Simulation summary

[r2SCAN+rVV10] C12H8MnN2Se3Sn (#2): hole effective mass m_h* at 19° from [001] = 16 m0, m*_h (15° off [1−10]) = 32 m0
[r2SCAN meta-GGA] SrGeN2 (#15): hole eff. mass (b direction) = 2.4 m0, effective mass of holes at 2° to the a-axis = 2.5 m0, m_h* (2° from c*) = 10 m0
[r2SCAN+rVV10] LiTlRuCl6 (#149): hole effective mass in the ab plane = 11 m0
[r2SCAN+rVV10] K2NaPaTe4 (#10): m*_h (12° off [101]) = 2.1 m0, hole eff. mass (b direction) = 2.4 m0, m*_h (16° off [10−1]) = 3.6 m0
[r2SCAN meta-GGA] AlTaO4 (aluminum orthotantalate) (#88): hole effective mass in the ab plane = 3.5 m0, m_h* along c = 3.2 m0
[r2SCAN+U] Na4NiPd3O8 (#12): m_h* (26° from c*) = 1.3 m0, hole eff. mass (b direction) = 4.1 m0
[r2SCAN meta-GGA] Ba7CaIr2O12 (#155): hole effective mass in the ab plane = 3.8 m0, m_h* along c = 2.1 m0
[r2SCAN+rVV10] RaTlBi (#156): hole effective mass in the ab plane = 0.43 m0, m_h* along c = 0.40 m0